Simulation summary

Nd<sub>2</sub>CuInS<sub>5</sub> (space group Pnma)
functional: HSE06
remark: 4f levels left out
computed least direct gap: 1.89 eV
computed band gap with spin-orbit coupling: 1.86 eV

ZnSi2O5 (space group P2/c)
functional: HSE06
computed least direct gap: 6.36 eV

LiMg<sub>2</sub>ZnInO<sub>5</sub> (space group Cm)
functional: HSE06
computed least direct gap: 4.65 eV

Mg<sub>8</sub>InTe<sub>6</sub>Se<sub>3</sub> (space group P1)
functional: HSEsol
computed least direct gap: 1.20 eV
computed band gap with spin-orbit coupling: 0.90 eV
density: 3.94 g/cm³
energy above competing phases: 72 meV/atom